Task: estimate the HISS result for trigonal Ti5NbC6 (space group P-3m1) (uniaxial [0001] strain of +3%, laterally clamped).
Answer: calculated bandgap 0.00 eV

Q: What does r²SCAN give for trigonal VTi2C2Si (space group P3m1)?
A: The ρ_calc is 4.805 g/cm³, the mean nearest-neighbour distance is 2.171 Å, the cell parameter a is 3.026 Å, the c-axis lattice parameter is 17.33 Å and the avg. 1NN shell distance (V site) is 2.085 Å.

Q: What does PET-OMat-S (machine-learned potential) give for rhombohedral ScZnAsSe (space group R3m)?
A: The compression modulus is 51 GPa.

Q: What does r2SCAN+D3(BJ)+SOC give for CsKAgSb (space group P21/m) (-3.6% biaxial strain in the (001) plane, other dimensions held)?
A: The strain energy is 13.59 meV atom⁻¹ and the average in-plane stress (tensile positive) is -1.805 GPa.

Q: What does vdW-DF2 give for orthorhombic Ga3BNSb3 (space group Amm2)?
A: The lowest zone-center optical phonon frequency (negative if imaginary) is 53.20 cm-1.

Task: estimate the PET-MAD-S 1.6 (machine-learned potential) result for K2ZrWO6 (space group Fm-3m).
Answer: volume 13.1 Å³/atom

Q: What does r2SCAN+D3(BJ) give for tetragonal NbGeSe (space group P4/nmm) (remark: doubtful: the cells may differ in a second way, such as a distortion that only some of them made, so their differences needn't come from the stated change)?
A: The volume is 17.6 Å³/atom.

Q: What does GFN1-xTB (tight binding) give for Al3PAs2 (space group Imm2) (remark: without LO-TO splitting)?
A: The top zone-centre optical mode is 404 cm-1.

Task: estimate the LDA result for monoclinic Cu2MgSiS3Se (space group Cm).
Answer: reciprocal of the direction-averaged inverse hole effective mass 0.516 m_e

Task: estimate the PBEsol result for cubic palladium monosilicide (PdSi) (space group Pm-3m).
Answer: DOS near EF (about ±0.2 eV) 0.343 states/eV per atom and mean carrier speed at the Fermi energy 9.182 10⁵ m/s

Q: What does optB88-vdW give for HfTiAl2 (space group P4/mmm)?
A: The ΔHf is -0.38 eV atom⁻¹.

Task: estimate the SevenNet-0+D3(BJ) (machine-learned potential) result for tetragonal LuYPSbO8 (space group I-4m2).
Answer: Voigt–Reuss–Hill shear modulus 52.85 GPa, E_Hill 141.1 GPa, elastic stiffness coefficient c11 238.3 GPa, elastic stiffness coefficient c12 69.79 GPa, elastic stiffness coefficient c13 95.73 GPa and elastic stiffness coefficient c33 300.7 GPa

Q: What does HSE06 give for Ta4C2SiGe (space group P-6m2)?
A: The DOS near EF (about ±0.2 eV) is 0.268 states/eV per atom, the Voigt–Reuss–Hill shear modulus is 124.3 GPa, the E_Hill is 316.6 GPa, the elastic stiffness coefficient c11 is 338.6 GPa, the elastic stiffness coefficient c12 is 163.1 GPa and the elastic stiffness coefficient c13 is 182.2 GPa.

Task: estimate the r2SCAN+rVV10 result for magnetite (iron(II,III) oxide) (at a pressure of 10 GPa).
Answer: DOS near EF (about ±0.4 eV) 0.432 states/eV per atom and spin polarisation in the vicinity of the Fermi level -99.16 %

Task: estimate the OFR2 result for cubic PdMoZr2 (space group Fm-3m).
Answer: DOS near EF (about ±0.2 eV) 0.460 states/eV per atom

Q: What does EAM (force field) give for tetragonal AlAu2Pt (space group I-4m2)?
A: The lowest zone-center optical phonon frequency (negative if imaginary) is 86.74 cm-1.